Computed values

When monoclinic Cs2CuBr3 (space group No. 15) is calculated with r2SCAN+rVV10, the quadrupole coupling size (Cu) is 58.1 MHz and the highest NQR line (Cu) is 29.1 MHz.

When monoclinic Ba2AuGa2 (space group No. 15) is calculated with DFT (r2SCAN), the quadrupole coupling size (Ga) is 17.3 MHz and the highest NQR line (Ga) is 9.60 MHz.